Calculated properties

## hexagonal Ti2AlC (P63/mmc, hexagonal), V_Al–Cl complex, Cl coordinated by 6 Ti and 6 Al
RPBE on rescaled r2SCAN geometries results
remark: not checked against measurements
interstitial Cl–vacancy binding energy without zero-point correction (positive = attractive): 3.44 eV
Cl–vacancy binding energy (relative to interstitial Cl, positive for attraction, with r2SCAN ZPE correction): 3.46 eV